According to r2SCAN, tetragonal PuPdPt$_{2}$ (P4/mmm, No. 123) has a bare Drude plasma energy of 2.10 eV, a percentage of solar radiation absorbed by an opaque slab of 49 %, a daylight transmission at 10 nm thickness of 14 % and a mean imaginary dielectric constant ε₂ due to interband transitions at wavelengths of 800 to 2500 nm of 22.

According to r2SCAN, tetragonal ZrPd$_{5}$P (P4/mmm, No. 123) has a bare Drude plasma energy of 2.81 eV, a percentage of solar radiation absorbed by an opaque slab of 44 %, a daylight transmission at 10 nm thickness of 15 %, a width of the hyperbolic frequency range of 0.00 eV and a mean imaginary dielectric constant ε₂ due to interband transitions at wavelengths of 800 to 2500 nm of 27.

According to r2SCAN, cubic MgVRuIr (F$\bar{4}$3m, No. 216) has a bare Drude plasma energy of 1.71 eV, a first (lowest) plasmon energy of 17.88 eV, a percentage of solar radiation absorbed by an opaque slab of 37 %, a daylight transmission at 10 nm thickness of 8 % and a mean imaginary dielectric constant ε₂ due to interband transitions at wavelengths of 800 to 2500 nm of 28.

According to r2SCAN, tetragonal Ti$_{2}$TaCu (P4/mmm, No. 123) has a bare Drude plasma energy of 3.77 eV, a minimum unscreened plasma energy over polarizations of 3.06 eV, a first (lowest) plasmon energy of 17.78 eV, a negative of the ratio of the real to the imaginary part of the permittivity at 633 nm of 0.45, a percentage of solar radiation absorbed by an opaque slab of 38 % and a daylight transmission at 10 nm thickness of 26 %.

According to r2SCAN+rVV10, monoclinic Y$_{6}$Si$_{2}$SbSe$_{3}$ (C2/m, No. 12) has a bare Drude plasma energy of 3.16 eV, a minimum unscreened plasma energy over polarizations of 2.97 eV, a first (lowest) plasmon energy of 15.64 eV, an interband absorption onset energy of 0.64 eV, a percentage of solar radiation absorbed by an opaque slab of 63 % and a daylight transmission at 10 nm thickness of 43 %.

At the r2SCAN level, rhombohedral YZrP$_{2}$ (R$\bar{3}$m, No. 166) shows a bare Drude plasma energy of 5.00 eV, a minimum unscreened plasma energy over polarizations of 4.84 eV, a first (lowest) plasmon energy of 17.54 eV, a percentage of solar radiation absorbed by an opaque slab of 54 %, a daylight transmission at 10 nm thickness of 44 % and a width of the hyperbolic frequency range of 0.00 eV.

At the r2SCAN level, L10 MnPd (P4/mmm) shows a bare Drude plasma energy of 2.79 eV, a minimum unscreened plasma energy over polarizations of 2.54 eV, a first (lowest) plasmon energy of 8.99 eV, a percentage of solar radiation absorbed by an opaque slab of 40 %, a daylight transmission at 10 nm thickness of 9 % and a width of the hyperbolic frequency range of 0.00 eV.

According to r2SCAN, ZrPt9Sb2 (P4/mmm) has a bare Drude plasma energy of 2.94 eV, a minimum unscreened plasma energy over polarizations of 2.33 eV, a first (lowest) plasmon energy of 13.23 eV, a percentage of solar radiation absorbed by an opaque slab of 42 %, a daylight transmission at 10 nm thickness of 12 % and a width of the hyperbolic frequency range of 0.00 eV.

At the r2SCAN level, monoclinic Ta$_{3}$Nb$_{2}$W$_{4}$ (C2/m, No. 12) shows a bare Drude plasma energy of 6.51 eV, a minimum unscreened plasma energy over polarizations of 5.76 eV, a first (lowest) plasmon energy of 23.66 eV, a negative of the ratio of the real to the imaginary part of the permittivity at 633 nm of 0.08, a percentage of solar radiation absorbed by an opaque slab of 35 % and a daylight transmission at 10 nm thickness of 21 %.

According to r2SCAN, BaIn6Ge2 (P4/mmm) has a bare Drude plasma energy of 5.45 eV, a first (lowest) plasmon energy of 11.30 eV, a negative of the ratio of the real to the imaginary part of the permittivity at 633 nm of 0.84, a percentage of solar radiation absorbed by an opaque slab of 24 %, a daylight transmission at 10 nm thickness of 16 % and a width of the hyperbolic frequency range of 0.00 eV.

According to r2SCAN, tetragonal ScMgPd$_{4}$Ga$_{2}$ (P4/mmm, No. 123) has a bare Drude plasma energy of 6.22 eV, a minimum unscreened plasma energy over polarizations of 5.53 eV, a first (lowest) plasmon energy of 12.89 eV, a negative of the ratio of the real to the imaginary part of the permittivity at 633 nm of 0.11, a percentage of solar radiation absorbed by an opaque slab of 38 % and a daylight transmission at 10 nm thickness of 40 %.

At the r2SCAN level, orthorhombic MgRhPt$_{2}$ (Cmmm, No. 65) shows a bare Drude plasma energy of 7.14 eV, a minimum unscreened plasma energy over polarizations of 6.28 eV, a negative of the ratio of the real to the imaginary part of the permittivity at 633 nm of 0.92, a percentage of solar radiation absorbed by an opaque slab of 25 %, a daylight transmission at 10 nm thickness of 24 % and a width of the hyperbolic frequency range of 0.00 eV.

According to r2SCAN, Sr3LaRh8 (R3m) has a bare Drude plasma energy of 4.16 eV, a minimum unscreened plasma energy over polarizations of 4.04 eV, a first (lowest) plasmon energy of 9.45 eV, a negative of the ratio of the real to the imaginary part of the permittivity at 633 nm of 0.78, a percentage of solar radiation absorbed by an opaque slab of 34 % and a daylight transmission at 10 nm thickness of 31 %.

At the r2SCAN level, tetragonal NbRhIrZn (I$\bar{4}$m2, No. 119) shows a bare Drude plasma energy of 5.14 eV, a minimum unscreened plasma energy over polarizations of 3.06 eV, a first (lowest) plasmon energy of 14.19 eV, a percentage of solar radiation absorbed by an opaque slab of 43 %, a daylight transmission at 10 nm thickness of 15 % and a width of the hyperbolic frequency range of 0.70 eV.

According to r2SCAN, orthorhombic Sc$_{3}$Sn$_{7}$ (Cmmm, No. 65) has a bare Drude plasma energy of 4.15 eV, a minimum unscreened plasma energy over polarizations of 3.01 eV, a first (lowest) plasmon energy of 14.16 eV, a negative of the ratio of the real to the imaginary part of the permittivity at 633 nm of 0.34, a percentage of solar radiation absorbed by an opaque slab of 31 % and a daylight transmission at 10 nm thickness of 16 %.

According to r2SCAN, triclinic Ba$_{2}$MgZn$_{5}$ (P1, No. 1) has a bare Drude plasma energy of 3.28 eV, a minimum unscreened plasma energy over polarizations of 2.58 eV, a first (lowest) plasmon energy of 9.71 eV, a negative of the ratio of the real to the imaginary part of the permittivity at 633 nm of 0.41, a percentage of solar radiation absorbed by an opaque slab of 37 % and a daylight transmission at 10 nm thickness of 28 %.